Calculated properties

When ZrRuFePb (F-43m) is calculated with PBEsol, the mean density of states in a window of roughly ±0.2 eV centred on E<sub>F</sub> is 0.256 states/eV per atom, the mean magnitude of the group velocity on the Fermi surface is 2.189 10⁵ m/s, the G<sub>VRH</sub> is 85.85 GPa, the isotropic Young's modulus in the Voigt–Reuss–Hill (VRH) scheme is 223.3 GPa, the elastic stiffness c11 is 296.4 GPa and the elastic stiffness c12 is 131.9 GPa.
When Mo<sub>2</sub>SnGe (R3m) is calculated with vdW-DF3-opt2, the mean density of states in a window of roughly ±0.2 eV centred on E<sub>F</sub> is 0.823 states/eV per atom and the mean magnitude of the group velocity on the Fermi surface is 3.554 10⁵ m/s.
We ran LAK on W<sub>2</sub>B<sub>3</sub> (Imm2) and found that its mean density of states in a window of roughly ±0.2 eV centred on E<sub>F</sub> is 0.247 states/eV per atom.
We ran LAK on HfTi<sub>2</sub>C<sub>2</sub> (P3m1) (at 10 GPa) and found that its mean density of states in a window of roughly ±0.2 eV centred on E<sub>F</sub> is 0.328 states/eV per atom.
When Ni<sub>7</sub>Ga<sub>3</sub> (C2/m) is calculated with PBEsol, the mean density of states in a window of roughly ±0.2 eV centred on E<sub>F</sub> is 0.730 states/eV per atom, the G<sub>VRH</sub> is 76.95 GPa, the isotropic Young's modulus in the Voigt–Reuss–Hill (VRH) scheme is 204.6 GPa, the Hill-averaged Poisson ratio is 0.330, the v<sub>L</sub> (polycrystal) is 5.728 km/s and the v<sub>t</sub> (polycrystal) is 2.888 km/s.
When CaAuAs (P4/nmm) is calculated with PBEsol, the mean density of states in a window of roughly ±0.2 eV centred on E<sub>F</sub> is 0.122 states/eV per atom and the total energy with respect to the P-6m2 structure is 115.2 meV atom⁻¹.
When rock-salt GaTe (Fm-3m) is calculated with HSE06, the mean density of states in a window of roughly ±0.2 eV centred on E<sub>F</sub> is 0.344 states/eV per atom and the mean magnitude of the group velocity on the Fermi surface is 13.04 10⁵ m/s.
When NbCo<sub>3</sub>NiAg (R3m) (at 4 GPa) is calculated with HSE06, the mean density of states in a window of roughly ±0.2 eV centred on E<sub>F</sub> is 0.433 states/eV per atom, the spin polarisation in the vicinity of the Fermi level is -32.83 % and the highest spin magnetic moment among all atomic sites is 2.037 Bohr magnetons.
When ZnPtSn (F-43m) is calculated with r2SCAN+rVV10, the mean density of states in a window of roughly ±0.2 eV centred on E<sub>F</sub> is 0.357 states/eV per atom and the mean magnitude of the group velocity on the Fermi surface is 11.58 10⁵ m/s.
We ran AM05 on Nb<sub>3</sub>Mo<sub>2</sub>Cu<sub>2</sub> (R3m) (at 4.5 GPa) (remark: doubtful: the average over energy may be far from the value at the Fermi level itself, and can even change the other way) and found that its mean density of states in a window of roughly ±0.2 eV centred on E<sub>F</sub> is 1.101 states/eV per atom.
We ran LDA on Ti<sub>3</sub>Co<sub>7</sub> (C2/m) (at 10 GPa) and found that its mean density of states in a window of roughly ±0.2 eV centred on E<sub>F</sub> is 1.073 states/eV per atom.
We ran r2SCAN on Mg<sub>2</sub>ZrCu<sub>4</sub>Ge (P4/mmm) and found that its mean density of states in a window of roughly ±0.2 eV centred on E<sub>F</sub> is 0.361 states/eV per atom.
We ran r2SCAN on VMnCoNi (Pmmm) (remark: doubtful: it relaxed to a cell whose proportions differ from the given one's by over 8%) and found that its mean density of states in a window of roughly ±0.2 eV centred on E<sub>F</sub> is 0.582 states/eV per atom, its mean magnitude of the group velocity on the Fermi surface is 3.199 10⁵ m/s, its spin polarisation in the vicinity of the Fermi level is -82.58 %, its G<sub>VRH</sub> is 83.08 GPa, its isotropic Young's modulus in the Voigt–Reuss–Hill (VRH) scheme is 211.5 GPa and its highest spin magnetic moment among all atomic sites is 3.242 Bohr magnetons.
When Hf<sub>2</sub>ZrTiN<sub>4</sub> (C2/m) (+1% uniaxial strain along [100]) is calculated with r2SCAN, the mean density of states in a window of roughly ±0.2 eV centred on E<sub>F</sub> is 0.355 states/eV per atom, the elastic strain energy is 1.213 meV atom⁻¹ and the uniaxial stress σ (positive in tension) is 3.624 GPa.
When Pd3CuIn2 (P3m1) is calculated with PBEsol (remark: doubtful), the mean density of states in a window of roughly ±0.2 eV centred on E<sub>F</sub> is 0.416 states/eV per atom.
When YGaGe (P63/mmc) is calculated with r2SCAN+SOC, the mean density of states in a window of roughly ±0.2 eV centred on E<sub>F</sub> is 0.279 states/eV per atom.
We ran r2SCAN+SOC on Ag<sub>4</sub>Bi (C2/m) (on the lattice of Ag4Sn) and found that its mean density of states in a window of roughly ±0.2 eV centred on E<sub>F</sub> is 0.232 states/eV per atom.
We ran r2SCAN on CsCl-type VRu (started as CsCl type) and found that its mean density of states in a window of roughly ±0.2 eV centred on E<sub>F</sub> is 1.568 states/eV per atom, its mean magnitude of the group velocity on the Fermi surface is 3.179 10⁵ m/s, its G<sub>VRH</sub> is 86.77 GPa, its isotropic Young's modulus in the Voigt–Reuss–Hill (VRH) scheme is 235.4 GPa, its elastic stiffness c11 is 361.8 GPa and its elastic stiffness c12 is 228.2 GPa.
When Hf<sub>5</sub>Zn (P4/mmm) is calculated with r2SCAN, the mean density of states in a window of roughly ±0.2 eV centred on E<sub>F</sub> is 1.045 states/eV per atom, the G<sub>VRH</sub> is 53.66 GPa, the isotropic Young's modulus in the Voigt–Reuss–Hill (VRH) scheme is 138.4 GPa, the elastic stiffness c11 is 187.0 GPa, the elastic stiffness c12 is 52.27 GPa and the elastic stiffness c13 is 93.26 GPa.
When IrPt<sub>3</sub>Cu<sub>2</sub>Al<sub>3</sub> (Pmm2) is calculated with r2SCAN, the mean density of states in a window of roughly ±0.2 eV centred on E<sub>F</sub> is 0.416 states/eV per atom.
We ran LDA on Ir<sub>3</sub>RhAl<sub>4</sub> (P2/m) and found that its mean density of states in a window of roughly ±0.2 eV centred on E<sub>F</sub> is 0.514 states/eV per atom.
We ran LAK on Li<sub>4</sub>RhAg<sub>3</sub> (R-3m) and found that its mean density of states in a window of roughly ±0.2 eV centred on E<sub>F</sub> is 0.262 states/eV per atom.
When HfFeIr2 (P4/mmm) is calculated with mTASK, the mean density of states in a window of roughly ±0.2 eV centred on E<sub>F</sub> is 0.774 states/eV per atom, the mean magnitude of the group velocity on the Fermi surface is 4.159 10⁵ m/s, the spin polarisation in the vicinity of the Fermi level is -29.21 % and the highest spin magnetic moment among all atomic sites is 3.063 Bohr magnetons.
We ran WC on LuPt<sub>2</sub>Al<sub>2</sub> (P4/nmm) and found that its mean density of states in a window of roughly ±0.2 eV centred on E<sub>F</sub> is 0.466 states/eV per atom.